Computed values

1. ZnSnN₂ (R3m, no. 160), started as Cm: r2SCAN+rVV10 (remark: doubtful: it includes the strain energy of another functional's geometry) ΔE relative to R3m 0.15 meV/atom
2. ZrI2 (R-3): OFR2 (remark: doubtful: it includes the strain energy of another functional's geometry) ΔE relative to R3m 76.99 meV/atom
3. 1T-NbS₂: r2SCAN (remark: doubtful: it includes the strain energy of another functional's geometry) ΔE relative to R3m 27.23 meV/atom
4. rock-salt SiC: GFN1-xTB (tight binding) ΔE relative to R3m 825.1 meV/atom